{"compound": "trigonal SSe3SiSn", "space_group": "P3m1", "system": "on the lattice of SnGeSSe3", "method": "SCAN", "calculated band gap [eV]": 0.82}
{"compound": "orthorhombic SnV5", "space_group": "Cmmm", "method": "DFT-HSE06", "calculated band gap [eV]": 0.00}